First-principles data

[HSEsol] ScInN2 [P4/mmm, tetragonal]: calculated minimum vertical band gap = 2.065 eV
[rSCAN] RbTlGa2Se2Te2 [F222, orthorhombic] (remark: doubtful: it includes the strain energy of another functional's geometry): mixing enthalpy with respect to Fmmm TlGaSeTe and Fmmm RbGaSeTe = 2.313 meV/atom
[r2SCAN meta-GGA] HfTiSi2(010) surface [P21/m, monoclinic], 9.2 Å film: workfunction = 3.74 eV
[PET-OMat-S (machine-learned potential)] CdI2-type VTe2, isolated sheet, 1 layer (remark: doubtful: it includes the strain energy of another functional's geometry): formation energy from the elements = -0.32 eV per atom
[DFT (PBEsol)] WP [I41md, tetragonal], neutral P vacancy (V_{P}), 36-atom cell: average outward displacement of the defect's nearest neighbors = -0.009 Å, maximum atomic displacement in the host lattice = 0.089 Å
[HSE06@PBE] SnGe2SeTe2 [Cm], (010) surface, 6.3 Å film: VBM depth below vacuum = 4.79 eV
[DFT (PBE)] KNa3Ta2Nb2O12 [P-4m2]: calculated band-gap energy = 1.88 eV
[DFT (PBE)] GaAlAsBi(11-20) surface [R3m, rhombohedral], 10.8 Å film: VBM depth below vacuum = 4.46 eV
[DFT (PBEsol)] MoP [P-6m2], (11-20) surface, 4.8 Å film: specific surface energy = 2.55 J m-2
[DFT (PBEsol)] NaBiTi2O6 [R3, rhombohedral]: lattice parameter a = 5.449 Å, c-axis lattice parameter = 13.56 Å, ρ = 6.052 g cm⁻³, mean nearest-neighbour (NN) spacing = 1.970 Å, average distance between Ti and its 3 nearest neighbours = 1.868 Å [experiment: Na0.5Bi0.5TiO3 (alloy, rhombohedral perovskite, R3c): density = 6.01 g/cm³ (ceramic, X-ray density, powder XRD Rietveld)]
[r2SCAN meta-GGA] BaC2N2S2 [C2/c, monoclinic], neutral C vacancy (V_{C}), 28-atom cell: M_tot per cell = 2 μB
[DFT (PBE)] L12 NbZn3(111) surface, 4.5 Å film: workfunction = 4.20 eV